First-principles data

## [La(HO2)(H2O)7]2+ in water, distorted capped square antiprismatic, singlet, ligand bound by 1 O and 1 OH, protonated at coordinated O; ligand, in any protonation state: peroxide
ωB97M-V/SMD//B3LYP-D4 with no outer waters results
Wiberg bond order from La to the ligand's O: 0.45
Wiberg bond order from La to the ligand's OH: 0.21
lowest Wiberg bond order from La to water: 0.23
highest Wiberg bond order from La to water: 0.25